{"formula": "Al2Ca", "sg": "Fd-3m", "case": "0.2 at.% excess Al", "xc": "PBEsol + transition-state theory with r2SCAN vibrations", "remark": "the same calculation in r2SCAN missed its lab check on diffusion in compounds; a lower path may exist", "Arrhenius activation energy at 300 °C of the net-transport (not tracer) diffusivity of Ca [eV]": 1.45, "log10 of the net-transport (not tracer) diffusivity of Ca in cm²/s at 100 °C": -23.8, "log10 of the net-transport (not tracer) diffusivity of Ca in cm²/s at 300 °C": -17.0, "log10 of the net-transport (not tracer) diffusivity of Ca in cm²/s at 400 °C": -15.1}
{"formula": "Si DB backed by three Si atoms near the Si(001)/SiO2 interface, interface model 3", "case": "0.8 Å into the Si from interface 2, total charge -1, reaction: Si-H + H in a bond of the channel → bare Si + H2", "xc": "HISS + transition-state theory with a kT/h prefactor", "remark": "one path at one site in one model; the bonds that change differ from those named; the products have a lower arrangement; the same calculation in HSE06 missed its lab check", "log10 of the zero-point-corrected reverse rate per second (at 125 °C)": 6.3, "log10 of the zero-point-corrected reverse rate per second (at 400 °C)": 9.2}
{"formula": "p(2×2) asymmetric-dimer reconstruction of clean Ge(100)", "case": "surface Ge atom (bonded to 3 Ge, and to S of the adsorbate; 0.6 Å below the adsorbate-free surface's top heavy atom) beside intact adsorbed EtSH, surface coverage 0.78 nm⁻²", "xc": "HSE06 ΔSCF on r2SCAN+rVV10 geometries", "remark": "its lab check passed, but had no case like this; a 3p hole stands in for the 3d one", "core-level Ge 3d5/2 binding energy (from the vacuum level of the adsorbate-free surface, calibrated to one measured line) [eV]": 34.18, "core-level Ge 3d5/2 binding-energy shift (relative to the substrate's own line) [eV]": 0.36}
{"formula": "am-Ga2O3", "case": "Ga atom (neighbours O at 1.83, 1.89, 1.93, 2.02 and 2.07 Å; nearest metal Ga at 2.90 Å; 5.22 Å from the defect) at an O vacancy (charge +1; the missing O was bonded to 3 Ga; nearest metals Ga at 1.9 Å, Ga at 2.3 Å, Ga at 2.5 Å, Ga at 2.7 Å and Ga at 2.9 Å)", "xc": "r2SCAN", "remark": "not checked against measurements; a learned potential made the glass; the structure isn't a minimum in HSE06; this method's Ga and In couplings were 30 to 70% too small in two measured radicals; the isotropic part lacks core polarization; this form is never the stable one in HSE06", "isotropic ⁶⁹Ga hyperfine coupling [MHz]": 54.7, "principal ⁶⁹Ga hyperfine value (smallest in size) [MHz]": 53.7, "principal ⁶⁹Ga hyperfine value (middle in size) [MHz]": 53.9, "principal ⁶⁹Ga hyperfine value (largest in size) [MHz]": 56.6}